Simulation summary

compound & symmetry & theory & result \\
\hline
ZnRhTi4 & P4/mmm, no. 123 & DFT-r2SCAN & real permittivity ε′ at 633 nm -0.45; imaginary part of the relative permittivity at 633 nm 32 \\
ZrSrNa2Cl8 & P2/m, no. 10 & r²SCAN+rVV10 shifted to the HSE06 gap & static index of refraction (electronic only) 1.73; high-frequency dielectric constant 2.98; optical constant n at 589 nm 1.76; optical birefringence (λ → ∞) 0.038; birefringence Δn at 589 nm 0.043; Abbe number 28 \\
Co12YB6 & R-3m, no. 166 & DFT-r2SCAN & average QTAIM atomic volume of Y 14.4 Å^3; average QTAIM atomic volume of Co 10.3 Å^3; average QTAIM atomic volume of B 7.8 Å^3 \\
Fe4Gd4O11 & P1, no. 1 & DFT-r2SCAN & T_MFA 642 K; Weiss temperature θW -222 K \\